Computed values

Compound	Space group	System	Method	Remark	Result	experimental value
IrSbTe	Pca21	(100) surface, 16.0 Å film	PET-OMat-S (machine-learned potential)	-	specific surface energy 0.94 J m⁻²	-
ZrTi4N5	I4/m	(001) surface, 6.5 Å film	GGA-PBE	-	average nearest-neighbor distance 2.068 angstrom; slab thickness between the outermost nuclei 4.548 angstrom; closest atom–atom distance 2.008 angstrom	-
CoPdSi2	P21	(100) surface, 13.8 Å film	GGA-PBE	doubtful: it includes the strain energy of another functional's geometry	specific surface energy 0.77 J m⁻²	-
t-zirconium dioxide	-	-	HSE06@PBE	-	computed E_gap 6.10 eV	band gap = 5.8 eV (tetragonal)
hcp Li	P63/mmc	Zn substituting for Li, 1 in 36	DFT-LDA	-	substitution energy E_sub -0.22 eV	-
tetragonal Bi₂MnCa	P4/nmm, tetragonal	(100) surface, 6.8 Å thick	r2SCAN meta-GGA	not the ground state	density of states within about 0.2 eV of the Fermi energy 0.598 states/eV per atom; spin polarisation in the vicinity of the Fermi level 38.17 %; largest atomic spin magnetic moment 3.550 μB	-
trigonal Zr₂HfN₃	P-3m1, trigonal	(10-10) surface, 8.3 Å thick	PET-MAD-S 1.6 (machine-learned potential)	-	specific surface energy 2.57 J m⁻²	-
NbN	P-62m	-	GGA-PBEsol	doubtful	density of states within about 0.4 eV of the Fermi energy 0.147 states/eV per atom	-
monoclinic InAlGa₂P₄	Pm, monoclinic	-	MACE-MPA-0 (machine-learned potential)	-	mixing enthalpy with respect to Pm GaAlP₂ and Pm GaInP₂ 12.86 meV/atom	-
α-NiS	P63/mmc	(11-20) surface, 8.5 Å film	WC	-	electron work function 5.09 eV	-
B2 MnNi	-	(110) surface, 6.1 Å thick	GGA-PBE	-	density of states within about 0.2 eV of the Fermi energy 0.780 states/eV per atom; spin polarisation in the vicinity of the Fermi level -14.54 %; largest atomic spin magnetic moment 3.568 μB	-
orthorhombic Si₂SnGe	Pmm2, orthorhombic	-	LAK	-	computed largest energy gap near the Fermi level 0.747 eV; computed E_LUMO − E_HOMO 0.747 eV	-
rhombohedral Cd₂GeSiO₆	R3, rhombohedral	-	GGA-PBEsol	-	formation energy from the elements -1.83 eV/atom	-
orthorhombic Hg₃AuS₂	Pmma, orthorhombic	-	PBE+D3(BJ)	-	formation energy from the elements 0.00 eV/atom	-
CuAu-I GaAlAs₂	-	neutral As monovacancy, 32-atom supercell, referenced to the pure elements	DFT-LDA	doubtful: it includes the strain energy of another functional's geometry	E_form 4.01 eV	-
AgAl	P-6m2	(11-20) surface, 6.0 Å film	PBE+D3(BJ)	doubtful: it includes the strain energy of another functional's geometry	specific surface energy 1.26 J m⁻²	-